CaYPt4Sn2 [No. 187], gold on the platinum site (next to 3 Ca, 4 Pt, 3 Sn and 1 Y), 1 out of 16 / r²SCAN-L / mean density of states in a window of roughly ±0.4 eV centred on EF 0.462 states/eV per atom
Ta8BiS15 [No. 160] / optB88-vdW / mean density of states in a window of roughly ±0.4 eV centred on EF 0.489 states/eV per atom
HfZr2N3 [No. 187], neutral zirconium vacancy (site 2 of 3), calculated in a cell of 48 atoms / DFT-r2SCAN / mean density of states in a window of roughly ±0.4 eV centred on EF 0.247 states/eV per atom
ZrTiAs2Te2 [No. 44] / OFR2 / mean density of states in a window of roughly ±0.4 eV centred on EF 0.237 states/eV per atom
NbTi3O8 [No. 25], neutral titanium vacancy (site 3 of 3), calculated in a cell of 24 atoms / DFT-HSE06 / mean density of states in a window of roughly ±0.4 eV centred on EF 0.108 states/eV per atom
La10Ge3As3 [No. 189], silicon on the germanium site, 1 out of 6 / rev-vdW-DF2 / mean density of states in a window of roughly ±0.4 eV centred on EF 0.952 states/eV per atom
Ga6N3P2As [No. 6], zinc on the gallium site (site 4 of 6), 1 out of 12 / DFT (LDA) / mean density of states in a window of roughly ±0.4 eV centred on EF 0.080 states/eV per atom
RuPtO4 [No. 14] / DFT-PBEsol / mean density of states in a window of roughly ±0.4 eV centred on EF 0.479 states/eV per atom / shear modulus (VRH average) 88.36 GPa / VRH Young's modulus 238.8 GPa / ν_VRH 0.351 / longitudinal sound velocity vl (polycrystalline) 6.380 km s⁻¹ / polycrystalline transverse sound velocity 3.056 km s⁻¹
Mg3Hf3Zr [No. 176], neutral interstitial zirconium, calculated in a cell of 28 atoms / DFT-HSE06 / mean density of states in a window of roughly ±0.4 eV centred on EF 0.551 states/eV per atom
Hf2ZrC2N [No. 156], niobium on the hafnium site (next to 3 C and 3 N), 1 out of 8 / DFT (LDA) / mean density of states in a window of roughly ±0.4 eV centred on EF 0.213 states/eV per atom
LaIrAl6 [P4/mmm] / r²SCAN+SOC / mean density of states in a window of roughly ±0.4 eV centred on EF 0.313 states/eV per atom
La2Ni2Ga [C2/c], In substituting for Ga, 1 in 6 / r²SCAN+SOC / mean density of states in a window of roughly ±0.4 eV centred on EF 0.710 states/eV per atom
uranium oxyselenide (UOSe) [No. 129], neutral uranium vacancy, calculated in a cell of 24 atoms / DFT-HSE06 (remark: doubtful) / mean density of states in a window of roughly ±0.4 eV centred on EF 0.271 states/eV per atom / spin polarization near the Fermi level 68.19 %
Ir3Cu [No. 12], neutral iridium vacancy (next to 4 Cu and 8 Ir), calculated in a cell of 36 atoms / DFT-PBEsol / mean density of states in a window of roughly ±0.4 eV centred on EF 0.982 states/eV per atom
Ti4AuSiN2 [No. 187], neutral silicon on the gold site, calculated in a cell of 32 atoms / DFT-PBEsol / mean density of states in a window of roughly ±0.4 eV centred on EF 0.524 states/eV per atom
HfRh6SiP3 [No. 174], neutral phosphorus vacancy, calculated in a cell of 33 atoms / MS-B86bl / mean density of states in a window of roughly ±0.4 eV centred on EF 0.484 states/eV per atom
Ca2IrCuN [No. 123], antimony on the iridium site, 1 out of 6 / DFT-HSE06 / mean density of states in a window of roughly ±0.4 eV centred on EF 0.255 states/eV per atom
InCoSb [F-43m] / DFT (LDA) / mean density of states in a window of roughly ±0.4 eV centred on EF 0.779 states/eV per atom
HfTi4C2N3 [No. 160], neutral carbon vacancy (next to 6 Ti), calculated in a cell of 40 atoms / HSEsol / mean density of states in a window of roughly ±0.4 eV centred on EF 0.265 states/eV per atom
Ag3CuIn8 [No. 89], neutral interstitial silver, calculated in a cell of 24 atoms / DFT-r2SCAN / mean density of states in a window of roughly ±0.4 eV centred on EF 0.324 states/eV per atom
cubic potassium hexabromoiridate(IV), neutral bromine vacancy, calculated in a cell of 36 atoms / HSE12s / mean density of states in a window of roughly ±0.4 eV centred on EF 0.747 states/eV per atom
Ru4Cu3O12 [No. 204] / DFT-r2SCAN / mean density of states in a window of roughly ±0.4 eV centred on EF 0.663 states/eV per atom
Ti4O5 [No. 87], niobium on the titanium site, 1 out of 16 / DFT-PBEsol / mean density of states in a window of roughly ±0.4 eV centred on EF 0.463 states/eV per atom
W2Pd3Pt3 [C222] / SOGGA / mean density of states in a window of roughly ±0.4 eV centred on EF 0.601 states/eV per atom / ΔH_mix relative to WPd3 (I4/mmm) and WPt3 (I4/mmm) -19.13 meV/atom
HfPt4Se9Te [No. 156] / GFN1-xTB (tight binding) (remark: doubtful: it relaxed to a cell whose proportions differ from the given one's by over 8%) / mean density of states in a window of roughly ±0.4 eV centred on EF 0.585 states/eV per atom
3R-NbSe2 [R3m], Bi substituting for Se (site 1 of 2), 1 in 32 / rVV10 (remark: doubtful: the cells may differ in a second way, such as a distortion that only some of them made, so their differences needn't come from the stated change) / mean density of states in a window of roughly ±0.4 eV centred on EF 0.699 states/eV per atom
CsF2 [No. 139], potassium on the cesium site, 20% K-doped / optB88-vdW / mean density of states in a window of roughly ±0.4 eV centred on EF 0.653 states/eV per atom
TiMo3Ge7Si [No. 6] / DFT-PBEsol / mean density of states in a window of roughly ±0.4 eV centred on EF 0.419 states/eV per atom
Y3Zn2Si4 [No. 12] / vdW-DF / mean density of states in a window of roughly ±0.4 eV centred on EF 0.307 states/eV per atom
ScPt2Ga7 [No. 139] / r²SCAN+SOC / mean density of states in a window of roughly ±0.4 eV centred on EF 0.263 states/eV per atom
YbGa2Al2 [No. 139], neutral nitrogen interstitial, calculated in a cell of 25 atoms / HISS (remark: doubtful) / mean density of states in a window of roughly ±0.4 eV centred on EF 0.214 states/eV per atom
Hf5ZrC3N3 [No. 156], neutral carbon on the nitrogen site (site 2 of 3), calculated in a cell of 36 atoms / DFT-PBEsol / mean density of states in a window of roughly ±0.4 eV centred on EF 0.212 states/eV per atom